Calculated properties

| formula | symmetry | method | remark | mixing energy relative to SiS and GeS in the Cmc21 structure [meV atom⁻¹] |
|---|---|---|---|---|
| SiGeS2 | Cm | vdW-DF3-opt2 | doubtful: it includes the strain energy of another functional's geometry | 13.78 |